Relaxed structures from a DFT study of Rh at the Σ3 (110) twist grain boundary in bcc Mo

They can include metastable forms and reference structures, such as a clean host or a free molecule. Learned potentials proposed many of the starting structures, and made any amorphous part.

A periodic cell (155 Mo and 1 Rh atoms), relaxed in r2SCAN with the first 24 atoms held:
156
Lattice="7.7178 5.4573 0 -7.7178 5.4573 0 -1.2939 -1.0299 29.1011" pbc="T T T"
Mo -3.859 4.106 0.008
Mo 3.859 4.106 0.008
Mo -3.859 6.834 0.008
Mo 3.859 6.834 0.008
Mo -1.278 2.285 0.075
Mo 1.276 3.164 0.08
Mo -1.278 5.014 0.075
Mo 6.44 5.014 0.075
Mo -6.442 5.892 0.08
Mo 1.276 5.893 0.08
Mo -1.278 7.742 0.075
Mo 1.276 8.621 0.08
Mo -3.873 1.317 26.81
Mo 1.288 2.204 26.816
Mo -3.873 4.046 26.81
Mo 3.845 4.046 26.81
Mo -6.43 4.932 26.816
Mo 1.288 4.933 26.816
Mo -3.873 6.774 26.81
Mo 1.288 7.661 26.816
Mo -1.293 0.379 26.88
Mo -1.293 3.108 26.88
Mo -1.293 5.836 26.88
Mo -1.293 8.565 26.88
Mo 0 1.363 2.288
Mo 2.574 2.279 2.275
Mo -2.574 3.182 2.274
Mo -0.001 4.092 2.288
Mo -5.143 5.007 2.273
Mo 2.575 5.007 2.274
Mo -2.574 5.911 2.275
Mo 5.144 5.911 2.276
Mo 0 6.821 2.287
Mo 2.575 7.736 2.275
Mo -2.574 8.64 2.274
Mo 0 9.55 2.288
Mo -1.288 2.279 4.504
Mo 1.288 3.183 4.503
Mo -3.859 4.096 4.499
Mo 3.859 4.095 4.5
Mo -1.287 5.008 4.504
Mo 6.43 5.008 4.504
Mo -6.431 5.912 4.504
Mo 1.288 5.911 4.504
Mo -3.859 6.825 4.497
Mo 3.859 6.824 4.497
Mo -1.288 7.736 4.505
Mo 1.287 8.64 4.503
Mo -0.001 1.368 6.734
Mo 2.574 2.277 6.737
Mo -2.577 3.188 6.733
Mo -0.002 4.096 6.735
Mo -5.143 5.006 6.734
Mo 2.575 5.006 6.734
Mo -2.577 5.918 6.736
Mo 5.142 5.918 6.735
Mo -0.001 6.826 6.735
Mo 2.575 7.734 6.738
Mo -2.577 8.646 6.733
Mo -0.001 9.555 6.735
Mo -1.289 2.281 8.969
Mo 1.286 3.188 8.963
Mo -3.861 4.098 8.97
Mo 3.857 4.099 8.972
Mo -1.29 5.011 8.961
Mo 6.428 5.011 8.965
Mo -6.433 5.916 8.967
Mo 1.285 5.913 8.965
Mo -3.859 6.83 8.967
Mo 3.855 6.825 8.967
Mo -1.289 7.743 8.967
Mo 1.287 8.644 8.959
Mo -0.001 1.374 11.184
Mo 2.567 2.28 11.199
Mo -2.582 3.187 11.18
Mo -0.004 4.097 11.185
Mo -5.141 5.01 11.18
Mo 2.571 5.007 11.201
Mo -2.576 5.917 11.19
Mo 5.146 5.92 11.203
Mo -0.002 6.832 11.175
Mo 2.57 7.739 11.192
Mo -2.576 8.65 11.201
Mo -0.001 9.565 11.187
Mo -1.277 2.31 13.409
Mo 1.268 3.174 13.404
Mo -3.861 4.086 13.447
Mo -1.281 5.031 13.374
Mo 6.449 5.044 13.404
Mo -6.444 5.911 13.407
Mo 1.276 5.909 13.388
Mo -1.281 7.759 13.385
Mo 1.275 8.644 13.387
Mo 3.857 4.085 13.457
Mo -3.871 6.807 13.455
Mo 3.864 6.821 13.459
Rh -0.011 1.311 15.66
Mo -2.606 2.223 15.732
Mo 2.547 3.083 15.749
Mo -0.023 4.088 15.684
Mo -2.58 4.934 15.745
Mo 5.15 4.945 15.74
Mo -5.128 5.805 15.738
Mo -0.007 6.767 15.679
Mo -2.592 7.666 15.746
Mo 0.008 9.444 15.69
Mo -5.154 3.096 15.757
Mo 2.573 5.822 15.753
Mo -1.301 0.381 17.943
Mo 1.283 2.207 17.943
Mo -1.279 3.092 17.919
Mo 3.852 4.02 17.946
Mo 1.273 4.934 17.942
Mo -6.454 4.954 17.922
Mo -1.295 5.845 17.943
Mo 1.28 7.659 17.946
Mo -1.289 8.57 17.941
Mo -3.865 4.02 17.95
Mo 3.855 6.745 17.953
Mo -3.868 6.751 17.952
Mo -0.008 1.296 20.153
Mo -2.575 2.21 20.158
Mo -5.157 3.119 20.157
Mo 2.567 3.116 20.173
Mo -0.007 4.024 20.152
Mo -2.573 4.929 20.157
Mo 5.138 4.933 20.174
Mo -5.155 5.84 20.157
Mo 2.566 5.842 20.162
Mo -0.009 6.753 20.161
Mo -2.579 7.664 20.162
Mo -0.009 9.483 20.153
Mo -1.292 0.388 22.395
Mo -3.866 1.301 22.392
Mo 1.276 2.203 22.39
Mo -1.292 3.115 22.398
Mo -3.865 4.029 22.393
Mo 3.853 4.029 22.392
Mo -6.442 4.933 22.392
Mo 1.276 4.933 22.395
Mo -1.294 5.845 22.397
Mo -3.864 6.756 22.392
Mo 1.277 7.66 22.391
Mo -1.293 8.572 22.402
Mo -0.009 1.302 24.617
Mo -2.577 2.204 24.615
Mo -5.153 3.12 24.604
Mo 2.565 3.119 24.605
Mo -7.726 4.031 24.615
Mo -0.008 4.03 24.615
Mo -2.577 4.933 24.616
Mo 5.14 4.934 24.616
Mo -5.153 5.849 24.605
Mo 2.564 5.85 24.605
Mo -0.009 6.759 24.617
Mo -2.577 7.661 24.616

A periodic cell (155 Mo and 1 Rh atoms), relaxed in r2SCAN with the first 24 atoms held:
156
Lattice="7.7178 5.4573 0 -7.7178 5.4573 0 -1.2939 -1.0299 29.1011" pbc="T T T"
Mo -3.859 4.106 0.008
Mo 3.859 4.106 0.008
Mo -3.859 6.834 0.008
Mo 3.859 6.834 0.008
Mo -1.278 2.285 0.075
Mo 1.276 3.164 0.08
Mo -1.278 5.014 0.075
Mo 6.44 5.014 0.075
Mo -6.442 5.892 0.08
Mo 1.276 5.893 0.08
Mo -1.278 7.742 0.075
Mo 1.276 8.621 0.08
Mo -3.873 1.317 26.81
Mo 1.288 2.204 26.816
Mo -3.873 4.046 26.81
Mo 3.845 4.046 26.81
Mo -6.43 4.932 26.816
Mo 1.288 4.933 26.816
Mo -3.873 6.774 26.81
Mo 1.288 7.661 26.816
Mo -1.293 0.379 26.88
Mo -1.293 3.108 26.88
Mo -1.293 5.836 26.88
Mo -1.293 8.565 26.88
Mo -0.001 1.362 2.286
Mo 2.575 2.277 2.275
Mo -2.575 3.182 2.274
Mo 0 4.09 2.288
Mo -5.143 5.005 2.274
Mo 2.574 5.006 2.274
Mo -2.573 5.91 2.274
Mo 5.144 5.91 2.275
Mo 0 6.82 2.287
Mo 2.573 7.734 2.274
Mo -2.574 8.639 2.274
Mo 0 9.55 2.288
Mo -1.288 2.277 4.505
Mo 1.286 3.181 4.504
Mo -3.86 4.094 4.497
Mo 3.858 4.094 4.497
Mo -1.289 5.007 4.502
Mo 6.429 5.006 4.504
Mo -6.432 5.911 4.504
Mo 1.288 5.91 4.504
Mo -3.859 6.826 4.499
Mo 3.857 6.82 4.499
Mo -1.29 7.735 4.505
Mo 1.286 8.638 4.501
Mo -0.003 1.366 6.739
Mo 2.574 2.277 6.732
Mo -2.581 3.189 6.723
Mo -0.001 4.095 6.734
Mo -5.141 5.002 6.724
Mo 2.567 4.994 6.743
Mo -2.578 5.916 6.734
Mo 5.138 5.912 6.73
Mo -0.002 6.824 6.731
Mo 2.574 7.731 6.736
Mo -2.572 8.653 6.742
Mo -0.004 9.552 6.734
Mo -1.309 2.292 8.934
Mo -6.416 5.9 8.934
Mo 1.266 3.156 8.991
Mo -3.862 4.096 8.97
Mo 3.855 4.096 8.965
Mo -1.29 5.007 8.96
Mo 6.444 5.037 8.992
Mo 1.285 5.914 8.961
Mo -3.866 6.824 8.967
Mo 3.858 6.826 8.967
Mo -1.292 7.736 8.962
Mo 1.283 8.644 8.959
Rh -0.008 1.375 11.169
Mo 2.601 2.287 11.19
Mo -2.555 3.17 11.182
Mo -0.007 4.126 11.176
Mo -5.174 5.023 11.183
Mo 2.555 4.998 11.183
Mo -2.579 5.914 11.189
Mo 5.108 5.904 11.19
Mo -0.004 6.828 11.178
Mo 2.571 7.735 11.189
Mo -2.566 8.652 11.182
Mo -0.002 9.53 11.175
Mo 1.246 3.144 13.337
Mo 6.465 5.058 13.331
Mo -1.302 2.346 13.41
Mo -3.865 4.081 13.444
Mo -1.28 5.03 13.378
Mo -6.428 5.866 13.413
Mo 1.277 5.899 13.388
Mo -3.865 6.812 13.441
Mo 3.857 6.807 13.442
Mo -1.284 7.764 13.383
Mo 1.275 8.632 13.384
Mo 3.854 4.08 13.451
Mo -0.002 1.308 15.68
Mo -5.141 3.101 15.747
Mo 2.567 3.105 15.727
Mo -0.001 4.038 15.672
Mo -2.585 4.937 15.737
Mo 5.141 4.937 15.718
Mo -0.004 6.769 15.677
Mo -2.589 7.667 15.742
Mo -0.006 9.5 15.672
Mo -2.59 2.208 15.752
Mo -5.136 5.834 15.76
Mo 2.581 5.831 15.751
Mo -1.288 0.384 17.935
Mo 1.28 2.213 17.936
Mo -1.288 3.114 17.939
Mo 3.856 4.024 17.945
Mo -6.438 4.94 17.94
Mo 1.28 4.939 17.937
Mo -1.288 5.842 17.939
Mo -3.862 6.755 17.949
Mo 3.857 6.75 17.95
Mo 1.279 7.67 17.94
Mo -1.29 8.572 17.936
Mo -3.861 4.024 17.955
Mo -0.006 1.299 20.155
Mo -2.574 2.21 20.163
Mo -5.151 3.115 20.161
Mo 2.566 3.115 20.159
Mo -0.005 4.027 20.156
Mo -2.574 4.94 20.161
Mo 5.144 4.939 20.161
Mo -5.152 5.845 20.163
Mo 2.567 5.843 20.16
Mo -0.006 6.757 20.156
Mo -2.574 7.669 20.161
Mo -0.007 9.486 20.156
Mo -1.291 0.389 22.4
Mo -3.863 1.302 22.393
Mo 1.278 2.206 22.393
Mo -1.291 3.118 22.399
Mo -3.863 4.031 22.393
Mo 3.855 4.031 22.392
Mo -6.44 4.934 22.392
Mo 1.278 4.933 22.392
Mo -1.291 5.847 22.399
Mo -3.863 6.76 22.393
Mo 1.277 7.663 22.392
Mo -1.291 8.576 22.398
Mo -0.008 1.303 24.616
Mo -2.576 2.206 24.617
Mo -5.152 3.121 24.605
Mo 2.565 3.121 24.605
Mo -7.725 4.031 24.616
Mo -0.008 4.031 24.617
Mo -2.576 4.935 24.616
Mo 5.141 4.934 24.616
Mo -5.152 5.849 24.606
Mo 2.565 5.85 24.605
Mo -0.008 6.76 24.616
Mo -2.576 7.663 24.616

A slab (155 Mo and 1 Rh atoms), relaxed in r2SCAN with the first 24 atoms held:
156
Lattice="7.7178 5.4573 0 -7.7178 5.4573 0 0 0 39.62" pbc="T T F"
Mo 1.286 2.173 17.513
Mo -3.873 4.019 17.513
Mo 3.845 4.019 17.513
Mo -6.432 4.901 17.513
Mo 1.286 4.902 17.513
Mo -3.873 6.747 17.513
Mo 3.845 6.748 17.513
Mo 1.286 7.63 17.513
Mo -1.294 3.096 17.575
Mo -1.294 5.824 17.575
Mo 6.424 5.825 17.575
Mo -1.294 8.553 17.575
Mo 2.565 3.096 19.814
Mo -5.153 5.824 19.814
Mo 2.565 5.825 19.814
Mo 2.565 8.553 19.814
Mo -0.017 2.171 19.882
Mo -2.57 4.021 19.882
Mo 5.148 4.021 19.882
Mo -0.017 4.9 19.882
Mo -2.57 6.75 19.882
Mo 5.148 6.75 19.882
Mo -0.017 7.628 19.882
Mo -0.017 10.357 19.882
Mo -0.011 1.28 6.501
Mo -2.582 2.187 6.501
Mo 2.562 3.098 6.502
Mo -0.011 4.009 6.501
Mo -2.582 4.916 6.501
Mo 5.135 4.915 6.501
Mo -5.155 5.827 6.502
Mo 2.562 5.827 6.502
Mo -0.011 6.738 6.501
Mo -2.582 7.644 6.501
Mo 2.562 8.555 6.502
Mo -0.011 9.466 6.501
Mo 1.276 2.188 8.62
Mo -1.296 3.098 8.621
Mo -3.869 4.007 8.62
Mo 3.849 4.007 8.62
Mo -6.441 4.917 8.62
Mo 1.276 4.917 8.62
Mo -1.296 5.826 8.621
Mo 6.422 5.826 8.621
Mo -3.869 6.736 8.62
Mo 3.849 6.736 8.62
Mo 1.276 7.645 8.62
Mo -1.296 8.555 8.621
Mo -0.01 1.278 10.859
Mo -2.581 2.188 10.859
Mo 2.563 3.097 10.86
Mo -0.01 4.007 10.859
Mo -2.581 4.917 10.859
Mo 5.137 4.917 10.859
Mo -5.155 5.826 10.86
Mo 2.563 5.826 10.86
Mo -0.01 6.735 10.859
Mo -2.581 7.645 10.859
Mo 2.563 8.555 10.86
Mo -0.011 9.464 10.859
Mo 1.276 2.184 13.091
Mo -1.295 3.097 13.097
Mo -3.866 4.009 13.091
Mo 3.852 4.009 13.091
Mo -6.442 4.913 13.091
Mo 1.276 4.913 13.091
Mo -1.295 5.826 13.097
Mo 6.423 5.826 13.097
Mo -3.866 6.738 13.091
Mo 3.852 6.738 13.091
Mo 1.276 7.642 13.091
Mo -1.295 8.554 13.097
Mo -0.01 1.28 15.316
Mo -2.579 2.184 15.316
Mo 2.564 3.097 15.305
Mo -0.01 4.008 15.316
Mo -2.579 4.913 15.316
Mo 5.139 4.913 15.316
Mo -5.153 5.825 15.305
Mo 2.565 5.825 15.305
Mo -0.01 6.737 15.316
Mo -2.579 7.642 15.316
Mo 2.565 8.554 15.305
Mo -0.01 9.466 15.316
Mo 1.281 1.279 22.078
Mo -1.294 3.096 22.087
Mo 1.28 4.008 22.078
Mo -3.868 4.912 22.076
Mo 3.849 4.913 22.076
Mo -1.294 5.825 22.088
Mo 6.424 5.825 22.09
Mo 1.281 6.737 22.078
Mo -3.869 7.642 22.078
Mo 3.849 7.641 22.077
Mo -1.294 8.553 22.088
Mo 1.281 9.465 22.078
Mo -0.006 2.184 24.304
Mo 2.565 3.098 24.299
Mo -2.582 4.008 24.303
Mo 5.136 4.008 24.305
Mo -0.007 4.912 24.305
Mo -5.154 5.826 24.298
Mo 2.564 5.825 24.299
Mo -2.583 6.736 24.306
Mo 5.136 6.738 24.306
Mo -0.006 7.641 24.305
Mo 2.565 8.555 24.299
Mo -0.007 10.368 24.305
Mo 1.279 1.277 26.53
Mo -1.296 3.098 26.538
Mo 1.28 4.006 26.535
Mo -3.867 4.914 26.538
Mo 3.848 4.916 26.533
Mo -1.295 5.824 26.534
Mo 6.424 5.824 26.533
Mo 1.279 6.734 26.531
Mo -3.869 7.645 26.532
Mo 3.849 7.645 26.533
Mo -1.294 8.553 26.534
Mo 1.279 9.461 26.535
Mo -0.004 2.181 28.757
Mo 2.565 3.099 28.759
Mo -2.581 4.006 28.776
Mo 5.137 4.006 28.759
Mo -0.007 4.918 28.761
Mo -5.158 5.83 28.755
Mo 2.569 5.832 28.767
Mo -2.579 6.736 28.763
Mo 5.135 6.734 28.763
Mo -0.014 7.636 28.769
Mo 2.562 8.551 28.76
Mo -0.01 10.37 28.76
Mo 1.277 1.277 31.017
Mo -1.263 3.074 30.972
Mo 1.278 4.013 31.007
Mo -3.9 4.938 30.973
Mo 3.848 4.918 31
Mo -1.309 5.807 31.024
Mo 6.415 5.821 31.01
Mo 1.278 6.735 30.997
Mo -3.86 7.649 31.01
Mo 3.864 7.661 31.024
Mo -1.294 8.551 31
Mo 1.277 9.456 31.006
Mo -0.025 2.2 33.102
Mo 2.568 3.096 33.119
Rh -2.58 4.007 33.053
Mo 0.034 4.954 33.13
Mo -5.139 5.812 33.103
Mo 5.109 6.683 33.134
Mo -2.554 6.787 33.134
Mo -0.013 7.633 33.15
Mo 2.521 8.516 33.13
Mo -0.014 10.372 33.119
Mo 5.136 4.006 33.154
Mo 2.568 5.835 33.151

A slab (156 Mo and 1 Rh atoms), relaxed in r2SCAN with the first 24 atoms held:
157
Lattice="7.7178 5.4573 0 -7.7178 5.4573 0 0 0 39.62" pbc="T T F"
Mo 1.286 2.173 17.513
Mo -3.873 4.019 17.513
Mo 3.845 4.019 17.513
Mo -6.432 4.901 17.513
Mo 1.286 4.902 17.513
Mo -3.873 6.747 17.513
Mo 3.845 6.748 17.513
Mo 1.286 7.63 17.513
Mo -1.294 3.096 17.575
Mo -1.294 5.824 17.575
Mo 6.424 5.825 17.575
Mo -1.294 8.553 17.575
Mo 2.565 3.096 19.814
Mo -5.153 5.824 19.814
Mo 2.565 5.825 19.814
Mo 2.565 8.553 19.814
Mo -0.017 2.171 19.882
Mo -2.57 4.021 19.882
Mo 5.148 4.021 19.882
Mo -0.017 4.9 19.882
Mo -2.57 6.75 19.882
Mo 5.148 6.75 19.882
Mo -0.017 7.628 19.882
Mo -0.017 10.357 19.882
Mo -0.008 1.279 6.5
Mo -2.58 2.185 6.5
Mo 2.565 3.096 6.501
Mo -0.008 4.007 6.5
Mo -2.58 4.914 6.5
Mo 5.138 4.914 6.5
Mo -5.153 5.825 6.501
Mo 2.565 5.825 6.501
Mo -0.008 6.736 6.5
Mo -2.58 7.642 6.5
Mo 2.565 8.553 6.501
Mo -0.008 9.465 6.5
Mo 1.278 2.187 8.619
Mo -1.294 3.096 8.621
Mo -3.866 4.006 8.619
Mo 3.851 4.006 8.619
Mo -6.439 4.915 8.619
Mo 1.278 4.915 8.619
Mo -1.294 5.825 8.621
Mo 6.424 5.825 8.621
Mo -3.866 6.735 8.619
Mo 3.851 6.734 8.619
Mo 1.278 7.644 8.619
Mo -1.294 8.554 8.621
Mo -0.009 1.277 10.858
Mo -2.579 2.187 10.858
Mo 2.565 3.096 10.859
Mo -0.009 4.005 10.858
Mo -2.579 4.916 10.858
Mo 5.139 4.915 10.858
Mo -5.153 5.825 10.859
Mo 2.565 5.825 10.859
Mo -0.009 6.734 10.858
Mo -2.579 7.644 10.858
Mo 2.565 8.553 10.859
Mo -0.009 9.463 10.858
Mo 1.277 2.184 13.091
Mo -1.294 3.096 13.097
Mo -3.864 4.008 13.09
Mo 3.853 4.008 13.09
Mo -6.441 4.912 13.091
Mo 1.277 4.912 13.091
Mo -1.294 5.825 13.097
Mo 6.424 5.825 13.097
Mo -3.865 6.737 13.091
Mo 3.853 6.737 13.091
Mo 1.277 7.641 13.09
Mo -1.294 8.553 13.097
Mo -0.009 1.279 15.316
Mo -2.578 2.184 15.316
Mo 2.565 3.096 15.305
Mo -0.009 4.008 15.316
Mo -2.578 4.913 15.316
Mo 5.139 4.913 15.316
Mo -5.153 5.825 15.304
Mo 2.565 5.825 15.304
Mo -0.009 6.736 15.316
Mo -2.578 7.641 15.316
Mo 2.565 8.553 15.304
Mo -0.009 9.465 15.316
Mo 1.281 1.28 22.077
Mo -1.293 3.097 22.088
Mo 1.281 4.008 22.078
Mo -3.868 4.914 22.077
Mo 3.849 4.913 22.077
Mo -1.293 5.826 22.092
Mo 6.424 5.825 22.092
Mo 1.282 6.737 22.078
Mo -3.868 7.643 22.079
Mo 3.85 7.642 22.078
Mo -1.293 8.554 22.087
Mo 1.282 9.465 22.079
Mo -0.004 2.185 24.307
Mo 2.566 3.096 24.297
Mo -2.581 4.009 24.307
Mo 5.137 4.009 24.308
Mo -0.005 4.913 24.302
Mo -5.152 5.826 24.3
Mo 2.566 5.826 24.298
Mo -2.58 6.739 24.304
Mo 5.137 6.739 24.302
Mo -0.005 7.643 24.308
Mo 2.566 8.556 24.297
Mo -0.006 10.37 24.304
Mo 1.28 1.275 26.535
Mo -1.293 3.098 26.532
Mo 1.283 4.008 26.537
Mo -3.866 4.921 26.535
Mo 3.854 4.916 26.53
Mo -1.294 5.827 26.538
Mo 6.426 5.825 26.538
Mo 1.279 6.736 26.53
Mo -3.866 7.645 26.537
Mo 3.849 7.644 26.537
Mo -1.293 8.555 26.536
Mo 1.281 9.465 26.537
Mo -0.007 2.186 28.766
Mo 2.563 3.091 28.756
Mo -2.577 4.01 28.766
Mo 5.137 4.007 28.761
Mo -0.011 4.91 28.758
Mo -5.151 5.827 28.767
Mo 2.567 5.827 28.772
Mo -2.576 6.741 28.773
Mo 5.144 6.743 28.758
Mo -0.003 7.646 28.761
Mo 2.571 8.562 28.756
Mo -0.008 10.37 28.773
Mo 1.278 1.271 31.009
Mo -1.292 3.099 31.011
Mo 1.276 4.001 31.001
Mo -3.861 4.926 31.009
Mo 3.838 4.926 30.966
Mo -1.283 5.834 31.009
Mo 6.417 5.82 31.01
Mo 1.296 6.728 30.966
Mo -3.864 7.652 31.018
Mo 3.857 7.654 31.002
Mo -1.292 8.556 31.025
Mo 1.28 9.46 31.018
Mo -0.023 2.139 33.135
Mo 2.563 3.106 33.13
Mo -2.56 4.059 33.135
Mo 0.008 4.925 33.13
Mo -5.15 5.828 33.144
Mo 2.567 5.827 33.107
Mo 5.126 6.729 33.131
Mo 2.571 8.548 33.13
Mo 5.085 4.051 33.186
Mo -2.573 6.746 33.199
Mo 0.049 7.604 33.186
Mo -0.009 10.368 33.197
Rh -1.292 8.555 34.974

A slab (155 Mo and 1 Rh atoms), relaxed in r2SCAN with the first 24 atoms held:
156
Lattice="7.7178 5.4573 0 -7.7178 5.4573 0 0 0 39.62" pbc="T T F"
Mo 1.286 2.173 17.513
Mo -3.873 4.019 17.513
Mo 3.845 4.019 17.513
Mo -6.432 4.901 17.513
Mo 1.286 4.902 17.513
Mo -3.873 6.747 17.513
Mo 3.845 6.748 17.513
Mo 1.286 7.63 17.513
Mo -1.294 3.096 17.575
Mo -1.294 5.824 17.575
Mo 6.424 5.825 17.575
Mo -1.294 8.553 17.575
Mo 2.565 3.096 19.814
Mo -5.153 5.824 19.814
Mo 2.565 5.825 19.814
Mo 2.565 8.553 19.814
Mo -0.017 2.171 19.882
Mo -2.57 4.021 19.882
Mo 5.148 4.021 19.882
Mo -0.017 4.9 19.882
Mo -2.57 6.75 19.882
Mo 5.148 6.75 19.882
Mo -0.017 7.628 19.882
Mo -0.017 10.357 19.882
Mo -0.053 1.31 6.5
Mo -2.596 2.193 6.489
Mo 2.532 3.142 6.493
Mo -0.005 3.993 6.489
Mo -2.548 4.875 6.5
Mo 5.125 4.911 6.509
Mo 2.558 5.821 6.476
Mo -0.009 6.731 6.509
Mo -2.602 7.628 6.528
Mo 2.585 8.501 6.493
Mo 0.001 9.472 6.528
Rh -5.159 5.822 6.578
Mo 1.286 2.164 8.6
Mo -1.3 3.093 8.63
Mo -3.885 4.022 8.601
Mo 3.838 4.008 8.614
Mo 1.272 4.909 8.624
Mo -1.298 5.815 8.621
Mo 6.417 5.829 8.621
Mo 3.847 6.734 8.624
Mo 1.28 7.636 8.614
Mo -1.3 8.55 8.609
Mo -6.48 4.89 8.651
Mo -3.837 6.754 8.651
Mo -5.157 5.822 10.847
Mo -0.015 1.276 10.861
Mo -2.589 2.193 10.853
Mo 2.558 3.095 10.86
Mo -0.008 3.994 10.853
Mo -2.582 4.911 10.861
Mo 5.133 4.915 10.861
Mo 2.56 5.822 10.864
Mo -0.013 6.73 10.861
Mo -2.578 7.647 10.866
Mo 2.563 8.55 10.86
Mo -0.019 9.454 10.866
Mo 1.275 2.181 13.091
Mo -1.297 3.094 13.098
Mo -3.868 4.007 13.091
Mo 3.85 4.008 13.092
Mo -6.442 4.913 13.085
Mo 1.273 4.911 13.091
Mo -1.296 5.822 13.097
Mo 6.42 5.824 13.097
Mo -3.87 6.733 13.085
Mo 3.851 6.735 13.091
Mo 1.274 7.639 13.092
Mo -1.297 8.552 13.1
Mo -0.01 1.277 15.315
Mo -2.58 2.183 15.315
Mo 2.564 3.093 15.303
Mo -0.011 4.007 15.315
Mo -2.581 4.913 15.315
Mo 5.137 4.914 15.316
Mo -5.154 5.824 15.307
Mo 2.564 5.824 15.304
Mo -0.01 6.734 15.316
Mo -2.579 7.642 15.316
Mo 2.563 8.554 15.303
Mo -0.012 9.463 15.316
Mo 1.282 1.279 22.077
Mo -1.293 3.096 22.089
Mo 1.282 4.008 22.077
Mo -3.868 4.913 22.077
Mo 3.85 4.913 22.077
Mo -1.293 5.825 22.089
Mo 6.424 5.825 22.089
Mo 1.282 6.737 22.077
Mo -3.868 7.642 22.077
Mo 3.85 7.641 22.077
Mo -1.293 8.553 22.089
Mo 1.281 9.465 22.077
Mo -0.005 2.184 24.304
Mo 2.566 3.096 24.298
Mo -2.581 4.008 24.304
Mo 5.137 4.008 24.304
Mo -0.005 4.912 24.304
Mo -5.152 5.825 24.298
Mo 2.566 5.825 24.298
Mo -2.581 6.737 24.304
Mo 5.137 6.737 24.304
Mo -0.005 7.641 24.304
Mo 2.566 8.553 24.298
Mo -0.005 10.37 24.304
Mo 1.281 1.276 26.533
Mo -1.293 3.096 26.533
Mo 1.281 4.005 26.533
Mo -3.867 4.916 26.533
Mo 3.851 4.916 26.533
Mo -1.293 5.825 26.533
Mo 6.425 5.825 26.533
Mo 1.281 6.733 26.533
Mo -3.867 7.645 26.533
Mo 3.851 7.645 26.533
Mo -1.293 8.553 26.533
Mo 1.282 9.462 26.533
Mo -0.007 2.186 28.762
Mo 2.566 3.096 28.761
Mo -2.578 4.006 28.762
Mo 5.139 4.006 28.762
Mo -0.007 4.915 28.762
Mo -5.151 5.825 28.761
Mo 2.566 5.824 28.761
Mo -2.578 6.735 28.762
Mo 5.139 6.734 28.762
Mo -0.007 7.643 28.762
Mo 2.566 8.553 28.761
Mo -0.007 10.372 28.762
Mo 1.28 1.277 31.005
Mo -1.292 3.096 31.004
Mo 1.28 4.005 31.005
Mo -3.865 4.915 31.005
Mo 3.853 4.915 31.005
Mo -1.292 5.824 31.004
Mo 6.425 5.825 31.004
Mo 1.28 6.734 31.005
Mo -3.865 7.644 31.005
Mo 3.853 7.644 31.005
Mo -1.292 8.553 31.004
Mo 1.28 9.463 31.005
Mo -0.006 2.185 33.131
Mo 2.567 3.096 33.131
Mo -2.579 4.006 33.131
Mo 5.139 4.006 33.131
Mo -0.006 4.914 33.131
Mo -5.151 5.824 33.131
Mo 2.567 5.825 33.131
Mo -2.579 6.735 33.131
Mo 5.139 6.735 33.131
Mo -0.006 7.643 33.131
Mo 2.566 8.553 33.131
Mo -0.006 10.372 33.131
